We ran r²SCAN+rVV10 on Cs₂HfS₃ (Cmcm, #63) and found that its phonon free energy F_ph(50 K) is 26 meV atom⁻¹, its phonon free energy F_ph(100 K) is 19 meV atom⁻¹, its phonon free energy F_ph(200 K) is -8 meV atom⁻¹, its phonon free energy F_ph(298 K) is -46 meV atom⁻¹, its phonon free energy F_ph(600 K) is -206 meV atom⁻¹ and its phonon free energy F_ph(1000 K) is -476 meV atom⁻¹.
We ran HSE06+SOC on CuInTiS₄ (Imma, #74) and found that its equilibrium electron-hole pair density of the undoped crystal at room temperature is 1.6e+14 cm^-3, its equilibrium electron-hole pair density of the undoped crystal at 600 K is 1.8e+17 cm^-3 and its equilibrium electron-hole pair density of the undoped crystal at 900 K is 3e+18 cm^-3.